Calculated properties

We ran DFT-r2SCAN on MnRh14Zn [Amm2] and found that its mean atoms-in-molecules (AIM) basin volume for Mn is 10.1 Å³, its mean atoms-in-molecules (AIM) basin volume for Rh is 14.2 Å³ and its mean atoms-in-molecules (AIM) basin volume for Zn is 10.7 Å³.

We ran DFT-r2SCAN on monoclinic La$_2$Co$_3$Ru [#8] and found that its mean atoms-in-molecules (AIM) basin volume for La is 20.0 Å³, its mean atoms-in-molecules (AIM) basin volume for Co is 15.4 Å³ and its mean atoms-in-molecules (AIM) basin volume for Ru is 19.9 Å³.

We ran r2SCAN+rVV10 on C32H36N8O2Tl2 [P-1] and found that its mean atoms-in-molecules (AIM) basin volume for Tl is 21.1 Å³, its mean atoms-in-molecules (AIM) basin volume for C is 10.8 Å³, its mean atoms-in-molecules (AIM) basin volume for O is 16.4 Å³, its mean atoms-in-molecules (AIM) basin volume for N is 13.3 Å³ and its mean atoms-in-molecules (AIM) basin volume for H is 6.3 Å³.

When orthorhombic Ba$_2$Pd$_3$Sn$_5$ [#72] is calculated with DFT-r2SCAN, the mean atoms-in-molecules (AIM) basin volume for Ba is 26.6 Å³, the mean atoms-in-molecules (AIM) basin volume for Pd is 24.1 Å³ and the mean atoms-in-molecules (AIM) basin volume for Sn is 26.0 Å³.

When tetragonal La$_2$NiRh$_4$Ge$_3$ [#115] is calculated with DFT-r2SCAN, the mean atoms-in-molecules (AIM) basin volume for La is 20.5 Å³, the mean atoms-in-molecules (AIM) basin volume for Ni is 13.6 Å³, the mean atoms-in-molecules (AIM) basin volume for Rh is 19.6 Å³ and the mean atoms-in-molecules (AIM) basin volume for Ge is 16.2 Å³.

We ran r2SCAN+rVV10 on cubic Li$_6$HgI$_8$ [#225] and found that its mean atoms-in-molecules (AIM) basin volume for Li is 4.2 Å³, its mean atoms-in-molecules (AIM) basin volume for Hg is 22.4 Å³ and its mean atoms-in-molecules (AIM) basin volume for I is 47.6 Å³.

We ran r2SCAN+U on Sr2ZnFeO6 [Fm-3m] and found that its mean atoms-in-molecules (AIM) basin volume for Sr is 15.3 Å³, its mean atoms-in-molecules (AIM) basin volume for Zn is 7.7 Å³, its mean atoms-in-molecules (AIM) basin volume for Fe is 6.1 Å³ and its mean atoms-in-molecules (AIM) basin volume for O is 11.9 Å³.

We ran r2SCAN+rVV10 on orthorhombic C$_2$O$_2$N$_2$Br$_2$ [#19] and found that its mean atoms-in-molecules (AIM) basin volume for C is 7.9 Å³, its mean atoms-in-molecules (AIM) basin volume for O is 14.9 Å³, its mean atoms-in-molecules (AIM) basin volume for N is 11.3 Å³ and its mean atoms-in-molecules (AIM) basin volume for Br is 35.9 Å³.

When tetragonal BaMg$_2$Ge$_2$ [#139] is calculated with DFT-r2SCAN, the mean atoms-in-molecules (AIM) basin volume for Ba is 28.0 Å³, the mean atoms-in-molecules (AIM) basin volume for Mg is 7.7 Å³ and the mean atoms-in-molecules (AIM) basin volume for Ge is 40.1 Å³.

We ran DFT-r2SCAN on Ga2Mn2YC [P4/mmm, no. 123] and found that its mean atoms-in-molecules (AIM) basin volume for Y is 15.5 Å³, its mean atoms-in-molecules (AIM) basin volume for Mn is 11.5 Å³, its mean atoms-in-molecules (AIM) basin volume for Ga is 19.6 Å³ and its mean atoms-in-molecules (AIM) basin volume for C is 12.6 Å³.

We ran DFT-r2SCAN on triclinic Pr$_2$MoB$_2$O$_9$ [#2] and found that its mean atoms-in-molecules (AIM) basin volume for Pr is 16.7 Å³, its mean atoms-in-molecules (AIM) basin volume for Mo is 10.6 Å³, its mean atoms-in-molecules (AIM) basin volume for B is 1.5 Å³ and its mean atoms-in-molecules (AIM) basin volume for O is 14.9 Å³.

When PdGa6 [Cmcm] is calculated with DFT-r2SCAN, the mean atoms-in-molecules (AIM) basin volume for Pd is 19.3 Å³ and the mean atoms-in-molecules (AIM) basin volume for Ga is 17.3 Å³.